Simulation summary

| Formula | Symmetry | System | Theory | Remark | Result | experimental value |
|---|---|---|---|---|---|---|
| Hf2PdIn | P4/mmm | - | r2SCAN meta-GGA | - | phonon-limited basal-plane resistivity at room temperature 39.24 μΩ·cm; e-ph resistivity at room temperature (I ∥ c) 26.33 μΩ·cm; electron-phonon coupling constant λ 0.581; 300 K electron mean free path 4.357 nm | - |
| Mg₄ZnCd₃Hg₄ | P4̄3m, cubic | - | HSE06 hybrid DFT | - | calculated energy gap 0.00 eV | - |
| ordered AlAs₀.₅Sb₀.₅ | P3m1, trigonal | biaxial ε_∥ = -2.4%, (101̄0) plane | PET-MAD-S 1.6 (machine-learned potential) | - | strain-induced change in total energy 11.65 meV atom⁻¹; avg. in-plane stress (+ = tension) -3.053 GPa | - |
| La₂NiZn | Amm2, orthorhombic | P = 4.5 GPa | OFR2 | - | D(E) averaged from about 0.2 eV below to about 0.2 eV above E_F 1.017 states/eV per atom; mean Fermi velocity ⟨v_F⟩ 2.526 10⁵ m/s | - |
| Tl₂ZrF₆ | P3̄m1, trigonal | P = 5 GPa | r2SCAN meta-GGA | - | atomic volume 15.4 A^3/atom | - |
| TaZrMn4 | F-43m | on the lattice of HfZrMn4 | AM05 | - | net magnetic moment μ 0.52 μB per atom | - |
| Ga3GeSe2 | Immm | - | r2SCAN meta-GGA | - | elastic-constant Debye temperature T_D 319.6 K | - |
| K₃WO₃F₃ | R3, rhombohedral | - | r2SCAN meta-GGA | - | conduction-band effective mass 2.81 m₀ | - |
| BaSrLa₂I₁₀ | C2, monoclinic | - | r2SCAN meta-GGA | - | formation enthalpy -1.99 eV atom⁻¹ | - |
| ordered HfS₁.₅Se₀.₅ | C2/m, monoclinic | - | DFT-LDA | - | calculated energy gap 0.59 eV | - |
| FrAgS | Cmcm | - | r2SCAN meta-GGA | - | calculated lowest direct band-gap energy E_dir 2.106 eV | - |
| CdSbP | C2, monoclinic | - | GGA-PBEsol | - | atomic volume 25.8 A^3/atom | - |
| Pb₃CdS₂Se₂ | R3m, rhombohedral | under uniaxial strain of -4.5% in the [112̄0] direction, other dimensions fixed | r2SCANh+SOC | - | calculated energy gap 0.44 eV | - |
| ordered Zn₀.₅Cd₀.₅At₂ | P222₁, orthorhombic | shear strain of +5.4% between the [010] and [001] directions | HSE06 hybrid DFT | - | calculated lowest direct band-gap energy E_dir 2.599 eV; strain-induced change in total energy 2.798 meV atom⁻¹; shearing stress 0.365 GPa | - |
| Cd₆ZnSe₃Te₄ | R3m, rhombohedral | - | GGA-PBEsol | - | lowest optical phonon frequency at Γ (imaginary shown as negative) 16.92 cm^-1 | - |
| SnHgSe2 | R3m | - | HLE17 | - | calculated energy gap 0.00 eV | - |
| V₄SiTe₈ | F4̄3m, cubic | - | rMS-RPBEl | - | D(E) averaged from about 0.4 eV below to about 0.4 eV above E_F 0.477 states/eV per atom; spin polarisation in the vicinity of the Fermi level -33.19 %; maximum site-projected spin moment 1.156 μB | - |
| ordered Mg₀.₇₅Hg₀.₂₅Te | Cmmm, orthorhombic | - | SevenNet-l3i5 (machine-learned potential) | without LO-TO splitting | highest phonon wavenumber at q = 0 (without LO–TO splitting) 206 cm^-1 | - |
| HfPd5Zn | P4/mmm | on the lattice of NbPd5Zn | HSE06 hybrid DFT | - | calculated energy gap 0.00 eV | - |
| ordered Hf₀.₇₅Ti₀.₂₅Ir | Imm2, orthorhombic | biaxial ε_∥ = -1.5%, (100) plane | mBEEF | - | atomic volume 15.9 A^3/atom | - |
| Sc₆HfZrCu₄ | I4/mmm, tetragonal | - | HSE06 hybrid DFT | - | D(E) averaged from about 0.4 eV below to about 0.4 eV above E_F 0.732 states/eV per atom; E_mix (ref. Sc₃HfCu₂ and Sc₃ZrCu₂, both P4/mmm) -0.590 meV atom⁻¹ | - |
| Ga₄SnSb₂Te | I4̄2m, tetragonal | P = 4 GPa | HSE06 hybrid DFT | - | calculated lowest direct band-gap energy E_dir 1.180 eV | - |
| barium orthosilicate (Ba₂SiO₄) | Fddd, orthorhombic | - | r2SCAN meta-GGA | - | lowest optical phonon frequency at Γ (imaginary shown as negative) 31.61 cm^-1 | - |
| CoCu₇ | Fm3̄m, cubic | - | HSE06 hybrid DFT | not the ground state | D(E) averaged from about 0.2 eV below to about 0.2 eV above E_F 0.244 states/eV per atom; spin polarisation in the vicinity of the Fermi level 1.39 %; maximum site-projected spin moment 2.050 μB | - |
| ordered PbSe₀.₅S₁.₅ | Pm, monoclinic | - | SG4 | - | conduction-band effective mass 0.51 m₀ | - |
| ScRhNi₂ | P4/mmm, tetragonal | same cell size and shape as ScRhPt₂ | SevenNet-0 (machine-learned potential) | - | lowest optical phonon frequency at Γ (imaginary shown as negative) 77.07 cm^-1 | - |
| IrRuPt2O8 | Immm | - | r2SCAN meta-GGA | - | spin polarisation in the vicinity of the Fermi level -10.93 % | - |
| Ba₃CdO₄ | Cmmm, orthorhombic | same cell size and shape as Ba₃SrO₄ | HSE06 hybrid DFT | - | calculated lowest direct band-gap energy E_dir 2.880 eV | - |
| calcium indate (CaIn₂O₄) | Cmcm, orthorhombic | biaxial ε_∥ = +0.5%, (100) plane | HSE06 hybrid DFT | without LO-TO splitting | highest phonon wavenumber at q = 0 (without LO–TO splitting) 630 cm^-1 | - |
| Ti₂InC MAX phase | - | - | MACE-MPA-0 (machine-learned potential) | - | lowest optical phonon frequency at Γ (imaginary shown as negative) 60.49 cm^-1 | - |
| Li₂CoSnS₄ | I4̄2m, tetragonal | - | r2SCAN meta-GGA | - | ρ 3.180 g/cm3; mean NN distance 2.346 Å; lattice parameter a 5.403 Å; cell parameter along the c axis 11.44 Å; mean distance d_avg of the 4 nearest atoms from the Li site 2.411 Å | Li2CoSnS4 (monoclinic, Pc): density 3.139 g/cm³ (calculated from X-ray cell) |
| ZnH4O2BrCl | Cm | - | GGA-PBEsol | - | ρ 3.076 g/cm3; mean NN distance 1.384 Å; lattice parameter a 7.590 Å; lattice parameter b 8.571 Å; cell parameter along the c axis 3.667 Å; β (conventional cell) 101.2 deg | - |